{"compound": "polar orthorhombic zirconia", "system": "point defect Ag(Zr), 1 out of 8", "method": "DD-r2SCANH", "calculated largest E_g near the Fermi energy [eV]": 2.920, "calculated ε(lowest unoccupied) − ε(highest occupied) [eV]": 2.859, "net spin magnetic moment per cell [μ_B]": 1, "largest on-site spin moment [μ_B]": 0.516, "lab value": "undoped ZrO2 (phase not stated): band gap 5.8 eV (indirect)"}
{"compound": "TiMnFeCo", "space_group": "F-43m", "method": "r²SCAN", "remark": "doubtful", "magnetic moment per atom [Bohr magnetons per atom]": 1.28}